With HSE, we obtain for Ba on Hf's site next to La on Hf's site in monoclinic HfO2 in P21/c (remark: shallow levels aren't counted) a lowest stable charge state of -3 e.

Calculations on the Al–vacancy complex (Al_Si–v_Si) in 4H-SiC with HSE (remark: Al_Si–v_Si(-4) may not be converged; Al_Si–v_Si can rearrange into a lower defect; shallow levels aren't counted) yield a lowest stable charge state of -4 e.

Calculations on a Cu interstitial defect (Cu_i) in low quartz (SiO2) with HSE (remark: the host may rearrange around Cu_i(-1); shallow levels aren't counted) yield a lowest stable charge state of -1 e.

With HSE, we obtain for the Al–Al complex (Al_Hf–Al_Hf) in ordered Hf0.5Zr0.5O2 in Pc (an ordered alloy) (remark: shallow levels aren't counted) a lowest stable charge state of -2 e.

Calculations on the C–Ga complex (C_Al–Ga_Al) in alpha-Al2O3 with HSE (remark: C_Al–Ga_Al(-5) can rearrange into a lower defect; C_Al–Ga_Al(-5) has rearranged away from the named sites; the host may rearrange around C_Al–Ga_Al(-5); some electrons of C_Al–Ga_Al(-5) may be the host's own; C_Al–Ga_Al(-5) may not be converged; shallow levels aren't counted) yield a lowest stable charge state of -5 e.

Calculations on the Mg–S complex (Mg_Ga–S_O) in monoclinic Ga2O3 with HSE (remark: shallow levels aren't counted) yield a lowest stable charge state of -1 e.

With HSE, we obtain for the Sr–Ti complex (Sr_Zr–Ti_Zr) in monoclinic ZrO2 (remark: shallow levels aren't counted) a lowest stable charge state of -3 e.